Simulation summary

## FrRb2Au3 in P4/mmm
r²SCAN results
lattice constant a: 4.185 Å
lattice constant c: 12.49 Å

## Ta-Sn compound Ta2Sn in I4/mmm, #139, Pb_Ta, on 1 of 18 sublattice sites
vdW-DF-cx results
remark: doubtful: it includes the strain energy of another functional's geometry
substitution energy: 2.4 eV

## InGaPSb in Cm, #8, Cd_In (next to 1 P and 3 Sb), on 1 of 9 sublattice sites
PBEsol results
substitution energy: 0.4 eV

## NiSiSe in Pca21, #29, (010) slab, 11.4 Å slab
HSE06 results
calculated smallest direct gap: 0.893 eV

## Ba-Sr-Pd compound Ba3Sr2Pd in Immm, #71, (100) slab, 8.7 Å slab
PBEsol results
density of states within about 0.2 eV of the Fermi level: 1.018 states/eV per atom

## lutetium thallium fluoride (Lu2TlF7) in Cmmm, #65
PBEsol results
volume: 16 Å³ per atom

## B4NP2As in Cm, #8, (010) slab, 4.6 Å slab
r²SCAN results
surface energy: 1.1 J/m²

## manganese iron germanide (Mn6Fe5Ge) in Cmmm, #65
r²SCAN results
remark: doubtful: it includes the strain energy of another functional's geometry
formation energy: 0.2 eV per atom

## lautite (CuAsS) in Pnma, Pb substituting for As, 1 in 16
PBEsol results
substitution energy: 0.2 eV

## titanium molybdenum silicide (Ti4Mo2Si5) in C2/c, #15, Ga_Si (next to 4 Mo, 2 Si and 4 Ti), on 1 of 20 sublattice sites
PBEsol results
density of states within about 0.4 eV of the Fermi level: 0.515 states/eV per atom

## Nb-Au compound Nb5Au in Cmmm, #65, (100) slab, 6.9 Å slab
vdW-DF3-opt1 results
remark: doubtful: it includes the strain energy of another functional's geometry
surface energy: 2.4 J/m²

## V-Cu compound V5Cu in P2/m, #10
r²SCAN results
bulk modulus: 187 GPa

## MgHgZnCdS4 in Pm, #6
PBE0 results
remark: doubtful: it includes the strain energy of another functional's geometry
energy of mixing from MgHgZn2S4 and MgHgCd2S4 in the R3m structure: -1.052 meV/atom

## alpha-Zn3V2O8, As_Zn (site 1 of 2), on 1 of 6 sublattice sites
TASK results
net spin moment of the cell: 1 μB
largest spin moment on one atom: 1.061 μB

## BaInCrF6 in P3m1, neutral In-on-Ba antisite, 54-atom cell
PBEsol results
net spin moment of the cell: 17 μB
largest spin moment on one atom: 2.403 μB

## W-Mo-Ru compound WMo2Ru5 in Fmm2, #42, Ru_Mo^{×}, 32-atom cell, chemical potentials of the pure elements
GAM results
remark: doubtful: it includes the strain energy of another functional's geometry
formation energy: -0.3 eV

## Sn5BiSb4 in I4/mmm
PET-OMat-S (machine-learned potential) results
shear modulus (Hill average): 20.82 GPa
Young's modulus (Hill average): 54.90 GPa
elastic constant C11: 79.19 GPa
elastic constant C12: 56.56 GPa
elastic constant C13: 15.80 GPa
elastic constant C33: 119.1 GPa

## HfTi2SiO8 in Cmm2, #35, substitutional vanadium impurity at the titanium site (site 2 of 2), on 1 of 4 sublattice sites
r²SCAN results
net spin moment of the cell: 1 μB
largest spin moment on one atom: 0.838 μB

## zircon-type LuVO4 in I41/amd, #141, In_V, on 1 of 6 sublattice sites
r²SCAN results
lattice constant a: 7.034 Å
lattice constant c: 6.372 Å
mean distance from the doped site to its 4 nearest neighbours: 1.986 Å
change in volume per atom: 3.042 %

## titanium phosphide (Ti4P3) in I-43d, #220, Se_P, on 1 of 12 sublattice sites
r²SCAN results
substitution energy: 0.8 eV

## Ni-Ag-Al compound NiAg2Al4 in I4mm, #107
PET-OMat-S (machine-learned potential) results
volume: 15 Å³ per atom

## Mg-Pt-Au compound Mg3Pt12Au in P4/mmm, #123, Zn_Mg (site 1 of 2), on 1 of 6 sublattice sites
r²SCAN+D3(BJ)+SOC results
density of states within about 0.4 eV of the Fermi level: 0.773 states/eV per atom

## Pt-Al compound Pt3Al in I4/mcm, #140, Au_Al, on 1 of 8 sublattice sites
r²SCAN results
lattice constant a: 5.527 Å
lattice constant c: 7.785 Å
mean distance from the doped site to its 12 nearest neighbours: 2.819 Å
change in volume per atom: 0.759 %

## aluminum phosphide (AlP) in P42/mnm, #136, Se_P, on 1 of 32 sublattice sites
PBEsol results
calculated widest gap near the Fermi level: 1.605 eV
calculated gap between filled and empty levels: 0.000 eV
measured: undoped AlP (F-43m): band gap 2.52 eV (0 K, indirect)